DFT results

rev-vdW-DF2//r2SCAN+rVV10 run on a-Si3N4 with 4.3 NH2/nm² and 4.3 NH/nm², full inhibitor layer of methanethiol (bound by MeSH + NH2* → CH3S* + NH3), surface cell area 1.16 nm², 3.4 molecules nm⁻² (remark: r2SCAN+rVV10 missed its lab check on layers' densities and losses; one patch of a glass that a learned potential made; the slab has a lower form; this layer may not form) finished: mean reaction energy per molecule = -0.14 eV, reaction energy of putting back the most weakly held molecule = -0.02 eV
r²SCAN run on Ga2O3 in the amorphous state, O atom (bonded to 3 Ga; 2.45 Å from the defect) at interstitial H (charge -1; as H on metal; nearest metals Ga at 1.6 Å, Ga at 1.7 Å, Ga at 2.5 Å, Ga at 2.6 Å and Ga at 3.2 Å) (remark: such values missed their lab check; a learned potential made the glass; usually not the lowest form at this charge) finished: quadrupole coupling C_Q of ¹⁷O = 5.58 MHz, field-gradient asymmetry η = 0.44
r²SCAN run on Ge_Ga + H near the interface of amorphous Al2O3 on amorphous InGa3Zn2O8, z = 2.1 Å into amorphous InGa3Zn2O8, with z = 0 at interface 1 (remark: one site in one model; includes a wider rearrangement of the stack; not checked against measurements) finished: binding energy (positive if bound) relative to interstitial H 5.5 Å into the amorphous InGa3Zn2O8 (Fermi level at the VBM of amorphous InGa3Zn2O8) = -0.29 eV, binding energy (positive if bound) relative to interstitial H 5.5 Å into the amorphous InGa3Zn2O8 (Fermi level at mid-gap of amorphous InGa3Zn2O8) = -0.29 eV, binding energy (positive if bound) relative to interstitial H 5.5 Å into the amorphous InGa3Zn2O8 (Fermi level at the CBM of amorphous InGa3Zn2O8) = -0.29 eV
PBEsol run on wurtzite-structure AlN containing 8.33 at.% magnesium and 8.33 at.% hafnium relative to total cations, film orientation (0001), 0% biaxial strain, single quasi-random Al40Mg4Hf4N48 supercell, mono-domain (remark: not checked against measurements) finished: elastic constant C11 = 333 GPa, elastic constant C12 = 138 GPa, elastic constant C13 = 115 GPa, elastic constant C33 = 278 GPa, elastic constant C44 = 100 GPa
scalar-relativistic LDA run on an isolated pair of neutral Mn and Cd atoms, lowest electronic state found, head-on collision, by centre-of-mass energy (remark: not checked against measurements) finished: distance of closest approach (at 1000 eV) = 0.606 Å, distance of closest approach (at 3000 eV) = 0.4281 Å
HSE06 run on ordered Hf0.5Zr0.5O2 in Pc, vacancy–Al complex (V(O)–Al(Zr)), polar orthorhombic phase, Hf and Zr in alternate (001) planes, charge +2, spin 1/2, on the O site with 2 Hf and 2 Zr at a mean 2.19 Å, about C1 symmetry, nucleus: Hf with 6 O at 2.00 to 2.21 Å, 3.26 Å from the atom with the most spin finished: net spin on the atom (in its Voronoi cell) = -0.004 electrons, net d spin on the atom (in its PAW sphere) = -0.003 electrons
HSE06 run on interstitial N inside the layer in free-standing monolayer WSi2N4 (remark: the same atoms are lower as another defect; not checked against measurements) finished: formation energy when neutral (from N2 gas) = 6.38 eV
transition-state theory on r2SCAN+rVV10 run on amorphous SiO2 with 4.1 OH per nm², reaction O-H* + EtI → O-C2H5* + HI (EtI = iodoethane), 1.45 nm² cell, gas at 10 Pa (remark: not checked against measurements; one patch of a glass that a learned potential made; the slab has a lower form) finished: Arrhenius activation energy of desorption of the gaseous product (250 °C) = 0.45 eV, log10 of the prefactor of desorption of the gaseous product in s⁻¹ (250 °C) = 15.4, log10 of the rate constant of desorption of the gaseous product in s⁻¹ (250 °C) = 11.0
r²SCAN run on amorphous InGaZnO_x (In/Ga/Zn molar ratio 1/1/4), O atom (bonded to 1 Ga and 3 Zn; to 1 In, 1 Ga and 2 Zn without the defect; 3.07 Å from the defect) at interstitial H (charge -1; as a hydroxyl; nearest metals Zn at 2.2 Å, Zn at 2.3 Å, In at 2.5 Å, Zn at 2.7 Å and Zn at 2.9 Å) (remark: not checked against measurements; a learned potential made the glass; metals trap two of the electrons, and in HSE06 such forms are almost never as stable as charge +1; includes a lasting rearrangement of the glass; without the cell's charged background, about 0.2 eV higher per unit of positive charge; with the core hole its sign may differ) finished: initial-state O 1s binding-energy shift (relative to its element's mean in the defect-free film) = 0.36 eV, initial-state O 1s binding-energy shift (relative to the same atom without the defect) = 0.21 eV
B2GP-PLYP-D3(BJ)//ωB97X-D3(BJ) run on gas-phase dissociative electron attachment e⁻ + GeMeBr → GeBr⁻ + CH3 (remark: not checked against measurements) finished: thermochemical threshold energy at 0 K = 1.31 eV
ωB97M-V//r2SCAN+rVV10 run on CF3COOH adsorbed on clean Si(100)-(2×2), primitive cell, buckled dimers, associative (non-dissociative) adsorption at 0.85 nm⁻² (remark: the same calculation in r2SCAN+rVV10 missed its lab check; at best metastable, as a reacted form is lower in r2SCAN+rVV10) finished: adsorption energy (negative if bound) = -2.24 eV
r²SCAN run on indium zinc oxide (amorphous, 1 In per 5 Zn), Zn atom (bonded to 3 O and 1 H; to 4 O without the defect; 1.72 Å from the defect) at an O vacancy holding one H (charge +1; as H on metal; the missing O was bonded to 4 Zn; nearest metals Zn at 1.9 Å, Zn at 2.0 Å, Zn at 2.0 Å, Zn at 2.8 Å and Zn at 3.1 Å) (remark: not checked against measurements; a learned potential made the glass; without the cell's charged background, about 0.2 eV higher per unit of positive charge; with the core hole its sign may differ) finished: initial-state Zn 1s binding-energy shift (relative to its element's mean in the defect-free film) = 0.74 eV, initial-state Zn 1s binding-energy shift (relative to the same atom without the defect) = 0.49 eV
scalar-relativistic r2SCAN run on isolated neutral Ni–As diatomic system, in the lowest electronic state located finished: highest occupied orbital energy (2 Å apart) = -5.33 eV
scalar-relativistic r2SCAN run on isolated neutral Mg–Rh diatomic system, zero of energy at infinitely separated atoms, lowest electronic state obtained (remark: not checked against measurements) finished: interaction energy (0.2 Å apart) = 9898.9 eV, interaction energy (0.25 Å apart) = 6071.9 eV, interaction energy (0.3 Å apart) = 3969.1 eV, interaction energy (0.35 Å apart) = 2746.2 eV, interaction energy (0.4 Å apart) = 1976.3 eV, interaction energy (0.45 Å apart) = 1430.1 eV
HSE06 run on cristobalite-like GeSe2 in I-42d, Fe-for-Ge substitution (remark: this method missed its lab check on levels) finished: zero phonon line (hole capture at charge -2) = 1.75 eV, relaxation energy (hole capture at charge -2) = 0.19 eV, mean phonon energy (hole capture at charge -2) = 31 meV, lower bound on the Huang Rhys factor (hole capture at charge -2) = 6.3, classical barrier to nonradiative capture (hole capture at charge -2) = 3.09 eV, emission peak if radiative (hole capture at charge -2) = 1.55 eV
DD-r2SCAN run on monoclinic HfO2 in P21/c, C in an interstitial position, spin state with total moment 1 μB for defect charge +3 and 0 μB for defect charge +2, metastable form of the defect at charge +2 (remark: one charge is never the lowest (negative U); the host also self-traps holes; such values missed their lab check) finished: vertical emission energy if radiative (hole capture at charge +2) = 0.92 eV, vertical photoionization energy (hole release from charge +3) = 4.84 eV